Simulation summary

| formula | space group | functional | remark | ΔHf [eV/atom] | measured |
|---|---|---|---|---|---|
| CsRbTi4C2P2 | I4mm | r2SCAN meta-GGA | - | -0.58 | - |
| orthorhombic tridymite (SiO2) | C2221 | r2SCAN+D3(BJ) | doubtful: it includes the strain energy of another functional's geometry | -3.05 | SiO2 (phase not stated): formation enthalpy = -910.9 kJ/mol, or -3.147 eV/atom (298.15 K, solid) |